Simulation summary

Nb2VNi (Ama2), -0.8% uniaxial strain along [010]
functional: HSEsol+SOC
computed E_gap: 0.00 eV

W3MoSe6Te2 (Pmm2), +2.25% shear strain between [010] and [001]
functional: r2SCAN+rVV10
computed E_gap: 0.92 eV

C6H6O4 (P21)
functional: r2SCANh
computed E_gap: 4.47 eV

Ba3SnO5 (P-43m), on the lattice of Ba3GeO5
functional: GW (G0W0 from HSE06)
computed E_gap: 3.27 eV

C2H18CdN2O12S2 (P-1), at 1 GPa
functional: rVV10
remark: doubtful: the cell isn't fully relaxed
computed E_gap: 4.51 eV

Zn2InPN4 (I-4)
functional: hybrid DFT (HSE06)
computed E_gap: 2.79 eV

C7H10O5 (P1), at 1 GPa
functional: rVV10
computed E_gap: 4.45 eV

In3Ga5Se5S3 (P3m1), -1.5% biaxial strain in the (0001) plane
functional: r2SCAN+D3(BJ)
computed E_gap: 1.57 eV

CuNiO2 (Pmmm), -1% uniaxial strain along [010]
functional: HISS
computed E_gap: 0.00 eV
lab value: CuNiO2 (phase not stated): band gap 2.4 eV (sol-gel film on p-Si)

Mg2HgZn2S5 (I-4m2), on the lattice of Mg2HgZn2Se5
functional: HSEsol
computed E_gap: 1.95 eV

MgV2O5 (Cmcm), +1.12% shear strain between [001] and [100]
functional: GW (G0W0 from r2SCAN)
computed E_gap: 3.15 eV

C2N2Te3 (Pnma)
functional: r2SCAN+D4
computed E_gap: 1.71 eV

KLaSn2O6 (I-42m), +2% biaxial strain in the (001) plane, other dimensions held
functional: optB88-vdW
computed E_gap: 1.11 eV

Y3Pd3Zn2Cd (Amm2)
functional: OFR2
computed E_gap: 0.00 eV

MgHg2ZnTe4 (Pmm2)
functional: DFT (PBEsol)
computed E_gap: 0.32 eV

CH3Cl (P21/c), at 4 GPa
functional: HSE06+D3(BJ)
computed E_gap: 6.97 eV